First-principles data

r²SCAN+rVV10 run on LiIrBe2 (space group Fm-3m) finished: compression modulus = 149 GPa
r²SCAN run on Tb2BaO4 (space group Pnma, No. 62) finished: compression modulus = 124 GPa
r²SCAN+D4 run on RaBON (space group R-3c, No. 167) finished: compression modulus = 75 GPa
r²SCAN+rVV10 run on PtSbI (space group P2_1/m, No. 11) finished: compression modulus = 25 GPa